NaSr3BiO6 (R-3c, No. 167) (under uniaxial strain of +2.4% in the [1-100] direction) was studied in MACE-MPA-0 (machine-learned potential), where its total energy per atom referenced to zero strain equals 2.413 meV/atom and its σ_uniaxial (tensile > 0) equals 1.989 GPa.
Within PET-OMat-S (machine-learned potential), Hf2Ta3C5 (R-3m) (+1% uniaxial strain along [1-100], other dimensions held) is found to have a total energy per atom referenced to zero strain of 1.839 meV/atom and a σ_uniaxial (tensile > 0) of 4.979 GPa.
ordered HfSn0.5Si0.5O4 (I-4m2, No. 119) ((110)-plane biaxial strain: -3%) was studied in PET-OMAD-S (machine-learned potential), where its total energy per atom referenced to zero strain equals 20.49 meV/atom and its direction-averaged in-plane stress σip (positive for tension) equals -9.366 GPa.
TaWMoP3 (Cm, No. 8) ((100)-plane biaxial strain: -3%) was studied in PET-MAD-S 1.6 (machine-learned potential), where its total energy per atom referenced to zero strain equals 31.59 meV/atom and its direction-averaged in-plane stress σip (positive for tension) equals -12.09 GPa.
ordered In0.25Ga0.5Al0.25Sb (Pmm2, No. 25) (under uniaxial strain of -1% in the [100] direction) was studied in DFT (r2SCAN), where its total energy per atom referenced to zero strain equals 0.756 meV/atom and its σ_uniaxial (tensile > 0) equals -0.808 GPa.
rock salt NaI ((001) in-plane biaxial strain of +2.4%, no out-of-plane cell relaxation) was studied in DFT (LDA), where its total energy per atom referenced to zero strain equals 5.623 meV/atom and its direction-averaged in-plane stress σip (positive for tension) equals 1.135 GPa.
Within MACE-MPA-0 (machine-learned potential), MnNiAs2 (P-3m1, No. 164) ((0001)-plane biaxial strain: -3.6%) (remark: not the ground state) is found to have a total energy per atom referenced to zero strain of 20.48 meV/atom and a direction-averaged in-plane stress σip (positive for tension) of -4.601 GPa.
wurtzite Si0.5Ge0.5 ((10-10) in-plane biaxial strain of +2.4%, no out-of-plane cell relaxation) was studied in DFT-PBE, where its total energy per atom referenced to zero strain equals 14.24 meV/atom and its direction-averaged in-plane stress σip (positive for tension) equals 4.069 GPa.
W5GeSi2 (Ima2, No. 46) ((100) in-plane biaxial strain of +2.4%, no out-of-plane cell relaxation) was studied in PET-MAD-S 1.6 (machine-learned potential), where its total energy per atom referenced to zero strain equals 30.47 meV/atom and its direction-averaged in-plane stress σip (positive for tension) equals 13.22 GPa.
Within BLYP, Ga3AsSb2 (Imm2, No. 44) (under uniaxial strain of +1% in the [010] direction) is found to have a total energy per atom referenced to zero strain of 0.652 meV/atom and a σ_uniaxial (tensile > 0) of 0.710 GPa.
Within MACE-MPA-0 (machine-learned potential), Tl2Ba2CuO6 (I4/mmm) (+0.75% biaxial strain in the (100) plane) is found to have a total energy per atom referenced to zero strain of 0.745 meV/atom and a direction-averaged in-plane stress σip (positive for tension) of 0.946 GPa.
Ba2SrTi3O9 (Cmmm, No. 65) (under uniaxial strain of +2.4% in the [100] direction) was studied in MACE-MPA-0 (machine-learned potential), where its total energy per atom referenced to zero strain equals 5.940 meV/atom and its σ_uniaxial (tensile > 0) equals 6.088 GPa.
Within rev-vdW-DF2, ordered W0.5Mo0.5S0.5Te1.5 (Imm2, No. 44) ((010)-plane biaxial strain: -3%) (remark: doubtful) is found to have a total energy per atom referenced to zero strain of 24.82 meV/atom.
A free-standing 2D crystal of ordered PdTe0.5Se0.5S (strained -1% along both in-plane axes) was studied in DFT-PBE, where its total energy per atom referenced to zero strain equals 1.960 meV/atom and its average in-plane stress σ2D (+ tensile, − compressive) equals -0.532 N/m.
Within DFT (LDA), CuAu-ordered In0.5Ga0.5Sb (P-4m2, No. 115) ((001)-plane biaxial strain: -1%) is found to have a total energy per atom referenced to zero strain of 1.705 meV/atom and a direction-averaged in-plane stress σip (positive for tension) of -0.770 GPa.
Within Stillinger-Weber (force field), ordered Cd0.5Zn0.5Se0.5Te0.5 (R3m, No. 160) ((10-10)-plane biaxial strain: +1.2%) is found to have a total energy per atom referenced to zero strain of 2.320 meV/atom and a direction-averaged in-plane stress σip (positive for tension) of 1.088 GPa.
CuMnO2 (C2/m) (+5.4% shear strain between [001] and [010]) was studied in MACE-MPA-0 (machine-learned potential) (remark: not the ground state), where its total energy per atom referenced to zero strain equals 2.599 meV/atom and its tangential stress equals 1.306 GPa.
SrZrPt4 (F-43m) (-0.75% biaxial strain in the (110) plane) was studied in PET-MAD-S 1.6 (machine-learned potential), where its total energy per atom referenced to zero strain equals 1.079 meV/atom and its direction-averaged in-plane stress σip (positive for tension) equals -1.258 GPa.
Within SevenNet-l3i5 (machine-learned potential), a free-standing 2D crystal of ZrS2 (strained -0.75% along both in-plane axes) is found to have a total energy per atom referenced to zero strain of 1.218 meV/atom and an average in-plane stress σ2D (+ tensile, − compressive) of -0.672 N/m.
Within GFN1-xTB (tight binding), GeTi3O8 (P312, No. 149) (-4.5% strain along the [0001] axis, no transverse cell relaxation) is found to have a total energy per atom referenced to zero strain of 12.06 meV/atom and a σ_uniaxial (tensile > 0) of -3.916 GPa.
Within optB88-vdW, NaLuO2 (I41/amd, No. 141) ((001)-plane biaxial strain: +1.5%) is found to have a total energy per atom referenced to zero strain of 4.900 meV/atom and a direction-averaged in-plane stress σip (positive for tension) of 3.918 GPa.
Within MACE-MPA-0 (machine-learned potential), V6OsGe (Pm-3, No. 200) (+3% strain along the [110] axis, no transverse cell relaxation) is found to have a total energy per atom referenced to zero strain of 10.97 meV/atom and a σ_uniaxial (tensile > 0) of 8.555 GPa.
Within rigid-ion Morse (force field), ilmenite-type MgGeO3 (under uniaxial strain of +1.5% in the [11-20] direction) is found to have a total energy per atom referenced to zero strain of 2.067 meV/atom and a σ_uniaxial (tensile > 0) of 4.449 GPa.
Within SevenNet-0 (machine-learned potential), beta-TeO3 ((0001) in-plane biaxial strain of -4.5%, no out-of-plane cell relaxation) is found to have a total energy per atom referenced to zero strain of 28.25 meV/atom and a direction-averaged in-plane stress σip (positive for tension) of -9.705 GPa.